| Crystal | Symmetry | Method | Result |
|---|---|---|---|
| AgAlP₂O₇ | #14 | r2SCAN | Ag 4d orbital occupancy per atom 9.9; occupied Ag 4d band centre relative to the VBM -0.86 eV; Al 3p orbital occupancy per atom 0.8; occupied Al 3p band centre relative to the VBM -6.33 eV; P 3p orbital occupancy per atom 1.1; occupied P 3p band centre relative to the VBM -6.31 eV |
| Rb3(B12H12)Br | R-3m | r2SCAN | Rb 4p orbital occupancy per atom 6.0; occupied Rb 4p band centre relative to the VBM -9.13 eV; B 2p orbital occupancy per atom 2.5; H 1s orbital occupancy per atom 1.0; occupied H 1s band centre relative to the VBM -2.99 eV; Br 4p orbital occupancy per atom 5.8 |
| Na₃CrH₇ | #8 | r2SCAN | Cr 3d orbital occupancy per atom 5.1; occupied Cr 3d band centre relative to the VBM -0.95 eV; H 1s orbital occupancy per atom 1.3; occupied H 1s band centre relative to the VBM -2.19 eV |
| Cs₂SeS₄ | #12 | r²SCAN+rVV10 | Cs 5p orbital occupancy per atom 6.0; occupied Cs 5p band centre relative to the VBM -8.41 eV; Se 4p orbital occupancy per atom 4.0; occupied Se 4p band centre relative to the VBM -3.22 eV; S 3p orbital occupancy per atom 4.5; occupied S 3p band centre relative to the VBM -3.05 eV |
| C14H14O7Zn | P21 | r²SCAN+rVV10 | Zn 3d orbital occupancy per atom 10; occupied Zn 3d band centre relative to the VBM -5.02 eV; H 1s orbital occupancy per atom 0.6; occupied H 1s band centre relative to the VBM -6.24 eV; C 2p orbital occupancy per atom 2.7; occupied C 2p band centre relative to the VBM -5.20 eV |
| C₁₁H₂₁O₂P | #2 | r²SCAN+rVV10 | O 2p orbital occupancy per atom 4.8; occupied O 2p band centre relative to the VBM -3.99 eV |
| Nd₂Co₁₅Ga₂ | #166 | r2SCAN | Nd 5d orbital occupancy per atom 2.6; Nd 5d-band center vs. EF (occupied states) -2.69 eV; Co 3d orbital occupancy per atom 7.8; Co 3d-band center vs. EF (occupied states) -2.62 eV; Ga 4s orbital occupancy per atom 1.3; Ga 4s-band center vs. EF (occupied states) -7.47 eV |
| Lu₂FeAl₄Ge₂ | #139 | r2SCAN | Lu 5d orbital occupancy per atom 2.4; Lu 5d-band center vs. EF (occupied states) -2.84 eV; Lu 4f orbital occupancy per atom 14; Lu 4f-band center vs. EF (occupied states) -5.04 eV; Fe 3d orbital occupancy per atom 7.2; Fe 3d-band center vs. EF (occupied states) -1.71 eV |
| Sr₂MgAg₆ | #164 | r2SCAN | Ag 4d orbital occupancy per atom 9.9; Ag 4d-band center vs. EF (occupied states) -4.88 eV |
| HfFeSb | F-43m | r2SCAN | Hf 5d orbital occupancy per atom 3.2; Hf 5d-band center vs. EF (occupied states) -2.35 eV; Fe 3d orbital occupancy per atom 7.0; Fe 3d-band center vs. EF (occupied states) -1.91 eV; Sb 5s orbital occupancy per atom 1.5; Sb 5s-band center vs. EF (occupied states) -10.50 eV |
| NaCaNpCl₆ | #163 | r²SCAN+U | Np 6d orbital occupancy per atom 1.6; Np 5f orbital occupancy per atom 4.2; occupied Np 5f band centre relative to the VBM -0.21 eV; Cl 3p orbital occupancy per atom 5.6; occupied Cl 3p band centre relative to the VBM -3.05 eV |
| EuIr2B2 | Fddd | r2SCAN | B 2p orbital occupancy per atom 2.4; B 2p-band center vs. EF (occupied states) -4.37 eV |
| CaCoP4O12 | C2/c | r²SCAN+U | Co 3d orbital occupancy per atom 7.2; occupied Co 3d band centre relative to the VBM -2.16 eV; P 3p orbital occupancy per atom 1.1; occupied P 3p band centre relative to the VBM -6.52 eV; O 2p orbital occupancy per atom 5.1; occupied O 2p band centre relative to the VBM -3.71 eV |
| Sr₂PdSnO₆ | #14 | r2SCAN | Pd 4d orbital occupancy per atom 7.9; occupied Pd 4d band centre relative to the VBM -3.64 eV; Sn 5s orbital occupancy per atom 0.6; occupied Sn 5s band centre relative to the VBM -7.08 eV; Sn 5p orbital occupancy per atom 0.9; occupied Sn 5p band centre relative to the VBM -4.31 eV |
| CaInSn | #194 | r2SCAN | Sn 5p orbital occupancy per atom 3.3; Sn 5p-band center vs. EF (occupied states) -2.73 eV |
| La2Ag3In4Ga | P-4m2 | r2SCAN | Ga 4p orbital occupancy per atom 2.2; Ga 4p-band center vs. EF (occupied states) -3.08 eV |
| PaNiAs | #187 | r2SCAN | As 4s orbital occupancy per atom 1.4; As 4s-band center vs. EF (occupied states) -12.01 eV; As 4p orbital occupancy per atom 3.5; As 4p-band center vs. EF (occupied states) -4.26 eV |
| In₂HfI₄Br₂ | #12 | r²SCAN+rVV10 | Br 4p orbital occupancy per atom 5.3; occupied Br 4p band centre relative to the VBM -2.27 eV |
| KCdPdF₆ | #74 | r2SCAN | F 2p orbital occupancy per atom 5.7; occupied F 2p band centre relative to the VBM -3.65 eV |
| LaRh3P | I4mm | r2SCAN | P 3p orbital occupancy per atom 3.3; P 3p-band center vs. EF (occupied states) -4.96 eV |
| C₃H₉Br₂N | #14 | r²SCAN+rVV10 | Br 4p orbital occupancy per atom 5.4; occupied Br 4p band centre relative to the VBM -0.83 eV |
| YbHg₂ | #191 | r2SCAN | Yb 5d orbital occupancy per atom 2.3; Yb 5d-band center vs. EF (occupied states) -3.08 eV; Yb 4f orbital occupancy per atom 13.8; Yb 4f-band center vs. EF (occupied states) -0.33 eV; Hg 5d orbital occupancy per atom 9.9; Hg 5d-band center vs. EF (occupied states) -7.74 eV |
| C₂H₆BaN₄O₅ | #14 | r²SCAN+rVV10 | N 2p orbital occupancy per atom 3.4; occupied N 2p band centre relative to the VBM -3.02 eV; H 1s orbital occupancy per atom 0.4; occupied H 1s band centre relative to the VBM -6.39 eV |
| Tl₂HgUBr₆ | #1 | r²SCAN+U | U 5f orbital occupancy per atom 2.8; occupied U 5f band centre relative to the VBM -0.76 eV; Br 4p orbital occupancy per atom 5.3; occupied Br 4p band centre relative to the VBM -1.88 eV |